InCdKCl6 (No. 149) | PET-MAD-S 1.6+D3(BJ) (machine-learned potential) (remark: without LO-TO splitting) | maximum zone-center phonon frequency (no LO-TO splitting): 276 cm⁻¹
HgBaGe (No. 194) | SevenNet-0 (machine-learned potential) (remark: without LO-TO splitting) | maximum zone-center phonon frequency (no LO-TO splitting): 122 cm⁻¹